DFT results

## CoSi2(110)/orthorhombic BiVO4(010)
r²SCAN+rVV10 with HSE06 band edges results
remark: this method failed a lab check: a barrier's change between two metals on one substrate
electron barrier: 0.51 eV

## NpNBr (#129)
r²SCAN+rVV10 results
net moment: 1.00 μB/atom

## La12Co6Ni (#204)
r²SCAN+SOC results
magnetic anisotropy constant: 0.047 MJ/m³
magnetic anisotropy energy: 0.025 meV per magnetic atom

## NaFeMo2O8 (C2/c), at 300 K
r²SCAN+U results
lattice thermal conductivity: 1.5 W/(m K)
isotopically pure lattice thermal conductivity: 1.5 W/(m K)
lattice thermal conductivity in 100 nm grains: 1.4 W/(m K)
lattice thermal diffusivity: 0.70 mm²/s
heat capacity weighted anharmonic linewidth percent of frequency: 4.3